Calculated properties

- clean (111) surface of Pt, reaction NH2* → NH* + H* (ligand's decomposition on a metal; following NH3 → NH2* + H), 1.07 nm² surface cell: r2SCAN+rVV10 (remark: its electronic state is in doubt) TS bond length of the N–H bond that is cleaved 1.42 angstrom, lower bound on ν_imag at the transition state 1145 cm⁻¹